Simulation summary

Task: estimate the r2SCAN result for SnSi5C6 (space group P3m1) (P = 4.5 GPa).
Answer: me* 0.42 mₑ

Task: estimate the PET-MAD-S 1.6 (machine-learned potential) result for PtPdSi (space group F-43m) (biaxial ε∥ = +1.5%, (001) plane).
Answer: E(ε) − E(0) 4.999 meV/atom and average in-plane stress (σxx + σyy)/2 (tensile > 0) 3.543 GPa

Task: estimate the PBEsol result for Fe2OS (space group P-6m2) (at 10 GPa) (remark: doubtful).
Answer: ⟨vF⟩ 2.112 10⁵ m/s

Q: What does PET-MAD-S 1.6 (machine-learned potential) give for Y3CdAlS7 (space group P63) (remark: without LO-TO splitting)?
A: The maximum zone-center phonon frequency (no LO-TO splitting) is 466 cm⁻¹.